{"compound": "HfO₂ in the tetragonal P42/nmc phase with 6.25% cerium substitution on the cation sublattice", "system": "in-plane cell vectors of the polar phase's (111) plane scaled by 0% biaxial strain, own orientation of lowest energy, one special quasi-random Hf₃₀Ce₂O₆₄ cell", "method": "HSE06 on r²SCAN+rVV10 geometries", "remark": "not checked against measurements", "computed band gap (counting any defect levels) [eV]": 4.26}